DFT results

Within r2SCAN, Cs₃F₆Rh (C2/m) (under uniaxial strain of +2% in the [010] direction) is found to have a volume of 21 Å3/atom.
Within optPBE-vdW, CdMg₂O₄Zn (P3m1) ((0001)-plane biaxial strain: +2.4%, cell clamped out of plane) is found to have a m_e* of 0.25 m₀.
Within r²SCAN+D3(BJ), MoNb₂S₈Ti (Imm2) (at a pressure of 0.5 GPa) is found to have a cell parameter a of 3.270 Å, a lattice parameter b of 24.05 Å, a lattice constant c of 5.724 Å, a calculated density of 4.324 g cm⁻³, an average nearest-neighbor distance ⟨d_NN⟩ of 2.434 Å and a d_min(Nb–first shell) of 2.456 Å.
CdMgSe₂ (I-42d) was studied in r²SCANh, where its calculated electronic band gap equals 2.7 eV.